Calculated properties

Calculations on an ordered monolayer of the thiol C11H22S (R-SH → RS* + ½ H2, R = undec-10-enyl) on Cu(111) (clean surface) (4.55 molecules per nm², 1 per cell) with optB88-vdW on rev-vdW-DF2 geometries (remark: not checked against measurements; without the metal adatoms that real thiolates bind) yield a reaction energy per molecule (from the uncoated surface and the gas, negative if favourable) of -2.28 eV.